- Mg6La4AgAu (space group Fmm2): r2SCAN N(E) within ~0.4 eV of EF 0.794 states/eV per atom
- Zr6ScGa2N3 (space group C2/m): HSE06 lowest optical phonon frequency at Γ (imaginary shown as negative) 35.26 cm⁻¹